DFT results

compound & symmetry & method & remark & minimum distance from Li to any other atom [Å] \\
\hline
LiSbS2 & I41/amd & r2SCAN & doubtful & 2.706 \\